Computed values

[DFT (r2SCAN)] monoclinic Ni5CuAg2Ru4 in Cm, monoclinic, Cm order with 22% unlike pairs: volume = 13 Å³/atom
[G0W0+BSE] CdZn3S3Se in Cm, on the lattice of MgZn3S3Se: refractive index at 589 nm with excitons = 2.541
[DFT-PBEsol] monoclinic Zn4SeTe2S in Cm, monoclinic: volume = 24 Å³/atom
[GAM] Zr5TaGe4 in P4/m, -2% biaxial strain in the (001) plane (remark: doubtful: the k-mesh, or the interpolation on it, may be too coarse): density of states within about 0.2 eV of the Fermi level = 0.624 states/eV per atom
[DFT (r2SCAN)] B2 PdMn, -1% biaxial strain in the (111) plane (remark: not the ground state): theoretical band gap = 0.0 eV; vs lab value: unstrained PdMn (P4/mmm): band gap = 0 eV (metallic, no gap)
[DFT (r2SCAN)] orthorhombic CuTiO3 (copper titanate) in Pnma, orthorhombic: volume = 10 Å³/atom
[HLE16] orthorhombic CuMoO4 (copper(II) molybdate) in Cmcm, orthorhombic, +1.6% uniaxial strain along [100]: net moment = 0.2 μB/atom
[rev-vdW-DF2] Sb3AsS6 in P21/m: energy of formation = -0.3 eV/atom